First-principles data

Task: estimate the r2SCAN+rVV10 result for Ag2SbTe3 (P-3m1).
Answer: heat of formation -0.1 eV atom⁻¹